Calculated properties

When Ba4CeMn3O12 (R-3m) is calculated with r2SCAN+U, the mean Bader charge (Ba) is 1.61 e, the mean Bader charge (Ce) is 2.33 e, the mean Bader charge (Mn) is 1.96 e and the mean Bader charge (O) is -1.22 e. When TiV3C2As2 (P3m1) is calculated with r2SCAN, the mean Bader charge (Ti) is 1.57 e, the mean Bader charge (V) is 1.36 e, the mean Bader charge (C) is -1.82 e and the mean Bader charge (As) is -0.99 e.